DFT results

## zinc-blende ZnS, S-on-Zn antisite defect (S_Zn), charge state 0
DFT-r2SCAN results
net Bader charge of one sulfur atom located 0.0 Å from the centre of the defect: 0.10 e
avg. Bader charge (2 S sites, 2.2 Å from defect center): -0.64 e
net Bader charge of one sulfur atom located 2.6 Å from the centre of the defect: -0.80 e
net Bader charge of one sulfur atom located 3.2 Å from the centre of the defect: -0.92 e
avg. Bader charge (3 Zn sites, 3.3 Å from defect center): 0.95 e
avg. Bader charge (3 S sites, 3.8 Å from defect center): -0.94 e